Computed values

When Ag2PSe3 (P212121) is calculated with r2SCAN, the me* (DOS) is 1.3 m_e, the CB effective density of states at 300 K is 3.9e+19 cm⁻³, the energy distance from the lowest conduction band to the next is 0.00 eV, the valence-band hole effective mass is 1.8 m_e, the hole DOS effective mass is 4.6 m_e and the VB effective density of states at 300 K is 2.5e+20 cm⁻³. We ran r2SCAN+rVV10 on Fr2TlBiI6 (Fm-3m) and found that its me* (DOS) is 0.82 m_e, its CB effective density of states at 300 K is 1.9e+19 cm⁻³, its energy distance from the lowest conduction band to the next is 0.00 eV, its valence-band hole effective mass is 0.13 m_e, its hole DOS effective mass is 0.12 m_e and its VB effective density of states at 300 K is 1.1e+18 cm⁻³.